monoclinic HfO<sub>2</sub> (space group No. 14), W<sub>Hf</sub>–H<sub>i</sub> center, total spin moment of 1 μB in the -2 charge state and 0 μB in the -3 charge state by HISS (remark: this method missed its lab check) -> transition level above valence band (-2/-3) 6.01 eV, transition level below conduction band (-2/-3) 0.57 eV
NbC (space group Fm-3m), Zn migration by the vacancy mechanism, on Nb's site, paired with a vacancy of Nb by PBEsol on r2SCAN geometries (remark: not checked against measurements; the ideal crystal is unstable in this method) -> solute-vacancy binding energy (positive if they attract) -0.07 eV
m-phase HfO<sub>2</sub>(010) film between TiN(001) contacts, O atom (bonded to 3 Hf at 2.02 to 2.13 Å; 2.7 Å from the defect's centre; 4.5 Å into the monoclinic HfO2(010) from the electrode's outer plane) at interstitial C (2.1 Å into the monoclinic HfO2(010) from the electrode's outer plane) in a stack by PBEsol ΔSCF on r2SCAN geometries (remark: atoms' shifts narrowly missed their lab check; one small model of the interface; the stack has a lower, rebuilt form; includes a wider rearrangement of the stack; atoms move off their sites; the oxide's binding energies are probably too high) -> core-level O 1s binding energy (from the Fermi level, calibrated to one measured line) 530.64 eV
amorphous In-Ga-Zn oxide (In:Ga:Zn = 3:1:1), In atom (bonded to 6 O at 2.09 to 2.36 Å), defect-free, quenched sample 5 by HSE06 on r2SCAN geometries (remark: such values missed their lab check, which had only other elements; a learned potential made the glass) -> quadrupole coupling C_Q of ¹¹⁵In -201 MHz
the reaction MoO2Br2* → MoO2Br* + Br* on Mo(321) precovered with 7.2 CH3 per nm², 1.11 nm² cell by harmonic transition-state theory on RPBE//rev-vdW-DF2 (remark: the layer rearranges into a higher form than its reference, and a lower one may exist; the search may have missed a lower arrangement of the layer; may be too fast, as any rise to the separated fragments isn't counted; further bonds break past the saddle) -> log10 of the forward rate constant in s⁻¹ (200 °C) 5.9, log10 of the forward rate constant in s⁻¹ (300 °C) 7.1, log10 of the forward rate constant in s⁻¹ (400 °C) 8.0, log10 of the reaction probability per collision from the gas (300 °C, if the layer doesn't block it) -5.6
amorphous Ga-Zn mixed oxide with a molar Ga-to-Zn ratio of 1:1, Ga atom (bonded to 4 O; 3.95 Å from the defect) at interstitial H (charge -1; as H on metal; nearest metals Zn at 1.7 Å, Zn at 1.7 Å, Ga at 2.6 Å, Ga at 3.0 Å and Zn at 3.4 Å) by r²SCAN (remark: such values missed their lab check; a learned potential made the glass; the structure isn't a minimum in HSE06; usually not the lowest form at this charge) -> quadrupole coupling C_Q of ⁷¹Ga 16.2 MHz, field-gradient asymmetry η 0.46
a-InGaZnO (In:Ga:Zn = 1:3:2), O atom (bonded to 1 In and 3 Zn; 3.20 Å from the defect) at an O vacancy with one H 3.9 Å away (charge -1; as H on metal; the missing O was bonded to 1 Ga and 3 Zn; the metals nearest to the vacant site are Ga at 1.6 Å, Zn at 1.6 Å, Ga at 2.0 Å, Ga at 3.2 Å and Ga at 3.3 Å) by r²SCAN (remark: such values missed their lab check; a learned potential made the glass; it may ionize in a larger cell; metals trap two of the electrons, and in HSE06 such forms are almost never as stable as charge +1) -> quadrupole coupling C_Q of ¹⁷O -1.85 MHz, field-gradient asymmetry η 0.50
Si0.5Ge0.5(100)-(2×1), with one H on each dimer atom, then modified (added O: 1.6 per nm²), recoil ejection of SiH from the surface, kick along the outward normal to the group SiH as a whole, which has 2 Si-Ge and 1 Si-O bonds to the surface and whose Si lies 1.36 Å below the highest atom, 1.22 nm² cell at 0 K by PBEsol on r2SCAN geometries (remark: not checked against measurements) -> frozen-atom removal energy (to take neutral SiH far away with every atom frozen) 7.97 eV
Pd2 cluster on freestanding monolayer MoS<sub>2</sub> with one in 16 top S atoms missing, lowest total energy among the structures sampled, no cluster-surface reaction by HSE06+D3(BJ)//r2SCAN+rVV10 (remark: the same calculation in r2SCAN+rVV10 missed its lab check; the flat form isn't level) -> binding energy per atom against free atoms (positive if bound) 3.33 eV
one cadmium adatom on unsupported graphene with a 555–777 reconstructed divacancy by r2SCAN+rVV10 (remark: not checked against measurements) -> barrier to pass through the sheet from where it lands 6.93 eV
amorphous Ga-Zn mixed oxide with a molar Ga-to-Zn ratio of 1:2, O atom (bonded to 1 Ga and 3 Zn; 3.27 Å from the defect) at interstitial H (charge -1; as H on metal; nearest metals Zn at 1.6 Å, Zn at 1.7 Å, Ga at 2.5 Å, Zn at 2.9 Å and Zn at 2.9 Å) by r²SCAN (remark: not checked against measurements; a learned potential made the glass; usually not the lowest form at this charge; includes a lasting rearrangement of the glass; without the cell's charged background, about 0.2 eV higher per unit of positive charge; with the core hole its sign may differ) -> initial-state O 1s binding-energy shift (relative to its element's mean in the defect-free film) -0.44 eV, initial-state O 1s binding-energy shift (relative to the same atom without the defect) -0.20 eV
the reaction CH3OH* → CH3* + OH* on Ir(111) precovered with 2.9 CH2CHCH2 per nm², 1.03 nm² cell by rev-vdW-DF2 (remark: this method missed its lab check on clean surfaces' barriers; the program warned about an electronic state; a lower path, on which other bonds change too, may exist) -> activation barrier from the adsorbed reactant 1.98 eV, reverse activation barrier from the separately adsorbed products 2.16 eV, energy of the transition state relative to the gas-phase reactant 1.47 eV
C-type Y<sub>2</sub>O<sub>3</sub>, V<sub>Y</sub> defect, at the Y site with 6 O neighbors (average distance 2.28 Å), spin moment 0 μB in the -1 charge state and 1 μB in the -2 charge state, with the -2 charge state in a metastable structure by HSE (remark: one charge is never the lowest (negative U); a lower electronic state was found; one vibration describes it poorly; from an extrapolated curve; such values missed their lab check) -> Huang Rhys factor (charge -2, from the geometry of charge -1) 110
a-InGaZnO (In:Ga:Zn = 1:4:1), Zn atom (bonded to 5 O; 3.92 Å from the defect) at an O vacancy holding two H (charge 0; as two H on metals; the missing O was bonded to 3 Ga and 1 Zn; nearest metals Ga at 1.7 Å, Ga at 2.0 Å, Ga at 2.4 Å, Zn at 2.7 Å and Ga at 3.5 Å) by r²SCAN (remark: such values missed their lab check; a learned potential made the glass; the sign means little, as η is near 1) -> quadrupole coupling C_Q of ⁶⁷Zn -16.4 MHz, field-gradient asymmetry η 0.98
Si<sub>40</sub>O<sub>70</sub> model of amorphous SiOₓ with x = 1.75, reaction Si-O + H2 → Si-H + H-O of one molecule with one Si-O bond, one bond picked for low TS energy, r = 1.65 Å, attacked Si coordination: 2 O + 2 Si, leaving O coordination: 2 Si, angle at leaving atom: 146° by transition-state theory on r2SCAN+rVV10 (remark: not checked against measurements; the glass is a bond-switching model; may be several orders of magnitude too high; no tunnelling or back reaction) -> log10 of the rate constant in s⁻¹ (once the molecule is beside the bond, 25 °C) -22.2, log10 of the rate per bond in s⁻¹ (in equilibrium with the gas at 1 bar, 25 °C) -24.7
rock-salt MgO, Fe<sub>Mg</sub> defect, total spin moment of 4 μB in the 0 charge state and 3 μB in the -1 charge state by r²SCAN (remark: this method missed its lab check) -> transition level above valence band (0/-1) 5.07 eV, transition level below conduction band (0/-1) 0.62 eV
clean Ge(100)-p(2×2) with buckled dimers, C atom (bonded to 2 H and C, and to Ge of the surface; one of 2 alike) of intact adsorbed C2H4, adsorbate coverage of 0.78 per nm² by PBEsol ΔSCF on r2SCAN+rVV10 geometries -> core-level C 1s binding energy (from the vacuum level of the adsorbate-free surface, calibrated to one measured line) 288.62 eV
HfSiO4 (space group I41/amd), Si on Hf's site next to Ti on Hf's site, charge -1, spin 1/2, about Cs symmetry, nucleus: Ti with 7 O at 1.97 to 2.21 Å, part of the defect and with the most spin by HSE (remark: transition-metal guests' couplings missed their lab check; the orbital term is left out, and may be large) -> axial ⁴⁷Ti hyperfine coupling b (A∥ = a + 2b) 16.7 MHz
reaction TaH2(NH3)Cp2* → TaH2(NH2)Cp2* + H* on N-terminated ε-TaN(10-11) by harmonic transition-state theory on RPBE//rev-vdW-DF2 (remark: an adsorbate's ring lies on the surface, and has nearly left its metal; the saddle is mainly another motion than the bond's breaking) -> log10 of the forward rate constant in s⁻¹ (200 °C) 1.8, log10 of the forward rate constant in s⁻¹ (300 °C) 3.9, log10 of the forward rate constant in s⁻¹ (400 °C) 5.5
monoclinic ZrO<sub>2</sub> (space group No. 14), Fe<sub>Zr</sub> defect, total spin moment of 5 μB in the +1 charge state and 4 μB in the 0 charge state by HSE (remark: the spin is unsure; the host also self-traps holes; from an extrapolated curve; such barriers missed their lab check, and real ones can be far lower) -> classical capture barrier from the configuration-coordinate curves (hole capture at charge 0) 0.04 eV, Marcus capture barrier (hole capture at charge 0) 0.04 eV
H_i in the interfacial region of HfSiO<sub>4</sub> on Si(001), 3.7 Å deep in the Si from interface 1, upper Si(001) surface facing HfSiO<sub>4</sub>, bonds to 2 Si at charge +1 vs. 1 Si at charge -1 by HSE (remark: one site in one model; its depth differs with its charge; this method missed its lab check) -> transition level above valence band of Si (+1/-1) 0.34 eV, transition level below conduction band of Si (+1/-1) 0.79 eV, transition level above valence band of amorphous HfSiO4 (+1/-1) 3.13 eV, transition level below conduction band of amorphous HfSiO4 (+1/-1) 2.77 eV
beryllium-doped SiGe (F-43m) with a dopant concentration of 3.7×10²⁰ atoms/cm³ (1.56% of the germanium replaced), ordered alloy supercell, periodic charge-neutral doping, pristine r2SCAN lattice constants, SOC not included by TASK on r2SCAN geometries (remark: not checked against measurements) -> energy of the conduction valley at L relative to the band edge (undoped host) 0.541 eV, change on doping in the energy of the conduction valley at L relative to the band edge -0.004 eV
RuAl (space group No. 221), randomly distributed Mg_Ru substitutional defects, 11.8 defects per 100 lattice sites, i.e. 24% of the Ru sublattice by GGA-PBEsol -> shortest distance from Mg to the nearest Mg 2.86 Å, shortest distance from Mg to the nearest Ru 2.77 Å, shortest distance from Mg to the nearest Al 2.56 Å, shortest distance from Ru to the nearest Ru 2.92 Å, shortest distance from Ru to the nearest Al 2.42 Å, shortest distance from Al to the nearest Al 2.59 Å
the gas-phase silylation TaH3Cp2 + SiH4 → TaH2(SiH3)Cp2 + H2 by ωB97X-D3(BJ) -> Ta-H distance (reacting bond in the first reactant) 1.77 Å, Ta-H Mayer bond order (reacting bond in the first reactant) 0.92, Hirshfeld charge on the Ta in the first reactant 0.25 e, H-Si distance (reacting bond in the second reactant) 1.48 Å, H-Si Mayer bond order (reacting bond in the second reactant) 0.96
Co(tmeda)Cl<sub>2</sub> + SiH(CH<sub>3</sub>)<sub>3</sub> → CoH(tmeda)Cl + SiCl(CH<sub>3</sub>)<sub>3</sub> ligand-transfer reaction in the gas phase, tmeda: tetramethylethylenediamine by ωB97X-D3(BJ) -> Co-Cl distance (reacting bond in the first reactant) 2.21 Å, Co-Cl Mayer bond order (reacting bond in the first reactant) 0.85, Hirshfeld charge on the Co in the first reactant 0.26 e, Si-H distance (reacting bond in the second reactant) 1.49 Å, Si-H Mayer bond order (reacting bond in the second reactant) 0.94, Hirshfeld charge on the Si in the second reactant 0.36 e
CH<sub>3</sub>N(CH<sub>3</sub>)CH<sub>2</sub>CHCH<sub>2</sub>* on Al/Cu-terminated θ-CuAl<sub>2</sub>(101) by detailed balance with unit sticking on r2SCAN+rVV10//rev-vdW-DF2 (remark: the same calculation in rev-vdW-DF2 missed its lab check on binding energies) -> log10 of the desorption rate constant in s⁻¹ (200 °C) -0.4, log10 of the desorption rate constant in s⁻¹ (300 °C) 2.9, log10 of the desorption rate constant in s⁻¹ (400 °C) 5.3
hexagonal GaN, Cr<sub>Ga</sub> defect, charge q = 0, 2S = 3, n<sub>def</sub> = 1×10²⁰ cm⁻³ by HSE06 (partly with r2SCAN force constants) + T-matrix and Boltzmann transport (remark: the same calculation in r2SCAN missed its lab check; leaves out scattering by the defect's spin or reorientation; from a small supercell, whose images affect the defect strongly; the force constants are rough) -> mean phonon-defect scattering rate from the force-constant change alone (1 THz) 0.30 ns⁻¹, mean phonon-defect scattering rate from the force-constant change alone (1.5 THz) 1.7 ns⁻¹, mean phonon-defect scattering rate from the force-constant change alone (2 THz) 6.5 ns⁻¹, mean phonon-defect scattering rate from the force-constant change alone (3 THz) 47 ns⁻¹, mean phonon-defect scattering rate from the force-constant change alone (4 THz) 54 ns⁻¹, mean phonon-defect scattering rate from the force-constant change alone (6 THz) 18 ns⁻¹
uncovered (0001) face of ruthenium, band of the umbrella of CH3 bonded to C (2 modes per cell) at the reacting site after the step ZnEt* → Zn* + Et* (earlier: ZnEt2 dissociates at its bond to Et), cell area 1.0 nm² by rev-vdW-DF2 (remark: such values missed their lab check in r2SCAN+rVV10; the product may have lower forms) -> harmonic wavenumber (intensity-weighted mean) 1337 cm-1
regular As–As bond with 2 extra H near the interface of As-terminated In<sub>0.5</sub>Ga<sub>0.5</sub>As(001) capped by Al<sub>2</sub>O<sub>3</sub>, In<sub>0.5</sub>Ga<sub>0.5</sub>As side of interface 2 with Al<sub>2</sub>O<sub>3</sub> (lower In<sub>0.5</sub>Ga<sub>0.5</sub>As(001) face, As-terminated), distance 1.2 Å by HSE (remark: one site in one model; one charge is only metastable; this method missed its lab check) -> transition level above valence band of In0.5Ga0.5As (+1/0) -0.52 eV
MoP (space group No. 187), freestanding (0001) thin film (t = 3.02 nm), 19 atomic layers, Mo-terminated on both sides, ordered O adlayer of 5.5 atoms/nm² on the top surface, T = 300 K, transport along [1-100] by RPBE on rescaled r2SCAN geometries (remark: not checked against measurements) -> ballistic conductance per width (Fermi level shifted by -0.2 eV) 21.9 G₀/nm, ballistic conductance per width (Fermi level shifted by -0.1 eV) 22.1 G₀/nm, ballistic conductance per width (Fermi level shifted by +0.1 eV) 20.8 G₀/nm, ballistic conductance per width (Fermi level shifted by +0.2 eV) 20.2 G₀/nm
polar Pca2₁ phase of Hf<sub>0.5</sub>Zr<sub>0.5</sub>O<sub>2</sub> with 3.12 cat.% Sr and compensating vacancies on 1.56% of O sites, (111) film, -2% biaxial strain, Zr<sub>16</sub>Hf<sub>15</sub>SrO<sub>63</sub> SQS cell, homogeneous polarization switching via Pbcm with O crossing the cation planes by r2SCAN+rVV10 (remark: this method missed its lab check; real films switch at far lower fields) -> intrinsic coercive field from the path's steepest slope (forward) 15.9 MV/cm, intrinsic coercive field from the path's steepest slope (backward) 18.6 MV/cm
a-InGaZnO (In:Ga:Zn = 1:2:1), O atom (bonded to 1 In, 2 Ga and 1 Zn; 2.51 Å from the defect) at an O vacancy with one H 3.5 Å away (charge -1; as H on metal; the missing O was bonded to 1 In and 2 Ga; the metals nearest to the vacant site are In at 1.5 Å, Ga at 1.7 Å, In at 2.6 Å, Ga at 2.9 Å and Ga at 3.2 Å) by r²SCAN (remark: such values missed their lab check; a learned potential made the glass; metals trap two of the electrons, and in HSE06 such forms are almost never as stable as charge +1) -> quadrupole coupling C_Q of ¹⁷O 1.55 MHz, field-gradient asymmetry η 0.52